Computed values

DFT (PBEsol) gives CsRbO2 in Pmmn an enthalpy of formation of -1.11 eV/atom.
SevenNet-0 (machine-learned potential) gives hexagonal tantalum disilicide an enthalpy of formation of -0.48 eV/atom. Experiment gives it a formation enthalpy of -27.9 kcal/mol (298 K).
WC predicts that monoclinic YLaC2I2 in No. 8 (remark: doubtful: it includes the strain energy of another functional's geometry) has an enthalpy of formation of -1.05 eV/atom.
DFT (r2SCAN) gives tetragonal Zr4Ca3BaO12 in No. 111 an enthalpy of formation of -3.58 eV/atom.
PET-OMat-S (machine-learned potential) predicts that orthorhombic Ga2Zr in No. 65 has an enthalpy of formation of -0.57 eV/atom.
WC predicts that LiSi2N3 in Cmc21 (remark: doubtful: it includes the strain energy of another functional's geometry) has an enthalpy of formation of -1.20 eV/atom.
MACE-MPA-0 (machine-learned potential) predicts that monoclinic Bi2Cs4AsCl3 in No. 8 has an enthalpy of formation of -1.13 eV/atom.
SevenNet-0 (machine-learned potential) predicts that trigonal tin nitride in No. 159 has an enthalpy of formation of 0.25 eV/atom.
DFT (PBE) gives orthorhombic ordered Ba0.5Sr0.5Si2 in No. 20 an enthalpy of formation of -0.37 eV/atom.
PBE+D3 gives monoclinic barium diselenide in No. 15 an enthalpy of formation of -1.40 eV/atom.
DFT (PBE) predicts that Sn3Ge8Si3 in Cm has an enthalpy of formation of 0.07 eV/atom.
PBE+D3 predicts that monoclinic lead metagermanate in No. 8 (remark: doubtful: it includes the strain energy of another functional's geometry) has an enthalpy of formation of -1.29 eV/atom.
DFT (r2SCAN) predicts that GaAl in Pm has an enthalpy of formation of 0.09 eV/atom.
r2SCAN+rVV10 predicts that monoclinic lithium selenate in No. 14 (remark: doubtful: it includes the strain energy of another functional's geometry) has an enthalpy of formation of -1.63 eV/atom. Experimentally, Li2SeO4 (R-3) has a formation enthalpy of -1127.7 kJ/mol (single crystal, 298.15 K, solution calorimetry).
DFT (PBEsol) gives a free-standing 2D crystal of Pb4SO3 (remark: doubtful: it includes the strain energy of another functional's geometry) an enthalpy of formation of -0.75 eV/atom.
PET-MAD-S 1.6 (machine-learned potential) predicts that rhombohedral Au3RbK2Sb2 in No. 160 has an enthalpy of formation of -0.53 eV/atom.